DFT results

With r²SCAN, we obtain for orthorhombic Sc$_2$Co$_3$Si$_4$ in Cmce a theoretical E$_g$ of 0.0 eV.
With r2SCAN+U, we obtain for orthorhombic SrCa$_8$Cu$_7$F$_{32}$ in Pmmm an atomic volume of 13 A^3/atom.
With r²SCAN, we obtain for rhombohedral Mg$_2$TiO$_3$ in R3m a K$_0$ of 193 GPa.
Calculations on monoclinic La$_2$CdPdO$_6$ in P2$_1$/c with r²SCAN yield an atomic volume of 14 A^3/atom.
With r²SCAN, we obtain for rhombohedral Ni$_3$In$_2$Rh$_3$O$_{12}$ in R3 a magnetic moment per atom of 0.1 μ_B/atom.
With r²SCAN, we obtain for orthorhombic Mg$_4$Si$_7$O$_{18}$ in Cccm a formation energy of -3.0 eV per atom.
With HSE, we obtain for orthorhombic YAl$_2$N$_3$ in Cmc2$_1$ a theoretical lowest direct bandgap of 3.55 eV and a bandgap calculated with spin–orbit coupling (SOC) of 3.38 eV.
With HSE, we obtain for Ba3SiO in Pnma a formation energy of -1.3 eV per atom.
With r2SCAN+rVV10, we obtain for hexagonal BaTi$_3$Bi$_5$ in P6/mmm an average surface energy of the equilibrium crystal shape of 0.52 J m-2, an area fraction of the dominant facet family in the Wulff shape of 55 %, an ECS flatness of 2.36, an elongation of the Wulff shape of 1, a Wulff shape sphericity Ψ of 0.82 and a formation energy ΔE$_f$ for a 5 nm crystallite of -0.335 eV per atom.
Calculations on monoclinic Y$_2$MgZrO$_6$ in P2$_1$/c with r²SCAN yield a theoretical E$_g$ of 5.0 eV.
With r²SCAN, we obtain for HfTeO5 in P-1 a magnetic moment per atom of 0.0 μ_B/atom.
Calculations on Zr2Ge2SiTe in Cmcm with r2SCAN+rVV10 yield an atomic volume of 20 A^3/atom.
With r²SCAN, we obtain for tetragonal Ba$_2$HfRuSiO$_3$ in P4/nmm a formation energy of -2.4 eV per atom.
Calculations on the (02-21) surface of Pt5Ge in P-3m1 with r2SCAN+rVV10 yield a vacuum work function of 5.5 eV.
With r²SCAN, we obtain for orthorhombic WReAl$_2$B$_2$ in Amm2 a formation energy of -0.2 eV per atom.
Calculations on orthorhombic Li$_2$NiTeO$_6$ in Pnn2 with HSE yield a theoretical lowest direct bandgap of 2.96 eV and a bandgap calculated with spin–orbit coupling (SOC) of 2.73 eV.
Calculations on ThTiO4 in I41/a with G₀W₀@r2SCAN, before the exciton yield a theoretical G0W0 band gap without excitonic effects of 5.93 eV.
Calculations on rhombohedral BaPb$_2$As$_2$ in R-3m with rev-vdW-DF2 yield a density ρ of 7.26 g/cm³ and an energy relative to the most stable decomposition products of -68 meV per atom.
Calculations on trigonal Sc$_2$TaC$_2$ in P-3m1 with r²SCAN yield a theoretical E$_g$ of 0.0 eV.
Calculations on monoclinic Li$_3$Mg$_2$Be$_2$Al$_3$S$_{10}$ in P2$_1$ with DD-r2SCANH yield a smallest vertical gap relative to the band gap E$_g$, both from DD-r2SCANH of 0.06 eV.
With SCAN, we obtain for rhombohedral Hf$_3$Hg$_2$C$_2$ in R-3m a magnetic moment per atom of 0.0 μ_B/atom.
Calculations on AlGeS3 in R-3 with optB86b-vdW yield a theoretical E$_g$ of 1.8 eV.
Calculations on orthorhombic Mg$_2$AuInS$_4$ in Pmn2$_1$ with r²SCAN yield a density ρ of 4.33 g/cm³, an energy relative to the most stable decomposition products of 86 meV per atom and an energy of cohesion of 3.64 eV per atom.
With HSE, we obtain for tetragonal CsInO$_2$ in I-42d a magnetic moment per atom of 0.0 μ_B/atom.
Calculations on hexagonal MoReB$_4$ in P-6m2 with r²SCAN yield an atomic volume of 9 A^3/atom.
Calculations on the (110) surface of GaAsO4 in P2/c with r2SCAN+rVV10 yield a semilocal ionisation potential IP = E$_{vac}$ − E$_V$ of 9.02 eV and a depth of the conduction band minimum below the vacuum level in semilocal DFT of 6.52 eV.
Calculations on orthorhombic HfFeAl in Cmcm with r²SCAN yield an RMS Fermi velocity v$_F$,rms of 2.52 10⁵ m/s, a plasma frequency along the a axis of 1.95 eV, an ω$_p$ (E ∥ b) of 1.76 eV and an intraband plasma frequency for c-axis polarisation of 2.30 eV.
With GGA-PBEsol, we obtain for a (112)-oriented tetragonal zirconium diantimonide surface in I4/mcm a vacuum work function of 4.3 eV.
With r2SCAN+rVV10, we obtain for rhombohedral RbHf$_4$N$_5$ in R-3m a K$_0$ of 183 GPa.
Calculations on tetragonal K$_2$HfMo$_2$O$_9$ in P4$_2$/m with r2SCAN+U+rVV10 yield a shear modulus μ of 6 GPa and a modulus of elasticity in tension of 16 GPa.
With r²SCAN, we obtain for tetragonal MgNb$_3$Ru$_4$ in I4/mmm a K$_0$ of 228 GPa.
With r2SCAN+U+rVV10, we obtain for a (112)-oriented triclinic Cu$_3$Ta$_2$O$_8$ surface in P-1 a γ$_{surf}$ of 1.1 J m-2.